1. SrLaInS4 in Pnma: DFT (r2SCAN) magnetization M 0.00 μ_B/atom
2. TlCoRhO4 in Pnma: DFT (r2SCAN) magnetization M 0.00 μ_B/atom
3. LaIr2Ga3 in P6/mmm: DFT (r2SCAN) magnetization M 0.00 μ_B/atom
4. NbAsS2 in P-3m1: DFT (r2SCAN) magnetization M 0.00 μ_B/atom
5. LuGa3 in P6_3/mmc: BEEF-vdW magnetization M 0.00 μ_B/atom
6. Sc15VFeRu8Pt7 in R3m: DFT (r2SCAN) (remark: the magnetic order is undecided) magnetization M 0.02 μ_B/atom
7. Ti5Nb3N10 in Amm2: DFT (r2SCAN) magnetization M 0.00 μ_B/atom
8. Cu2CdGe3S8 in C2: DFT (r2SCAN) magnetization M 0.00 μ_B/atom
9. Ti8C7N in P4_332: DFT (r2SCAN) magnetization M 0.00 μ_B/atom
10. PbTiO4 in Cmmm: r²SCAN+rVV10 magnetization M 0.00 μ_B/atom
11. Cu3Mn2TaO6 in C2/m: r²SCAN+U+rVV10 magnetization M 0.00 μ_B/atom
12. Mg2ZnO3 in Pnma: HSEsol magnetization M 0.00 μ_B/atom
13. ThIr2As in Cmcm: DFT (r2SCAN) magnetization M 0.00 μ_B/atom
14. LiPb4GdTh6Cl36 in P-3: r²SCAN+rVV10 (remark: the magnetic order is undecided) magnetization M 0.15 μ_B/atom
15. K2Sb4O11 in Pmma: DFT (r2SCAN) magnetization M 0.00 μ_B/atom
16. silicon(IV) selenide (SiSe2) in P-3m1: optB86b-vdW magnetization M 0.00 μ_B/atom
17. AcO in P-3m1: r²SCAN+rVV10 magnetization M 0.00 μ_B/atom
18. Li2NiTeO6 in Pnn2: r²SCAN+rVV10 magnetization M 0.00 μ_B/atom
19. K4WTcSb2F24 in Pmmm: DFT (r2SCAN) (remark: the magnetic order is undecided) magnetization M 0.09 μ_B/atom
20. BaThO3 in Pnma: DFT (r2SCAN) magnetization M 0.00 μ_B/atom
21. CuAl3SnAs4Se in P1: r²SCANh magnetization M 0.00 μ_B/atom
22. Ni2MnGa in Fm-3m: DFT (r2SCAN) magnetization M 1.19 μ_B/atom [lab value: saturation moment per atom 1 μB (bulk samples)]
23. ThTaMoO6 in P2_1/c: r²SCAN+U+rVV10 magnetization M 0.00 μ_B/atom
24. PbSnCl2F4 in Cm: r²SCAN+rVV10 magnetization M 0.00 μ_B/atom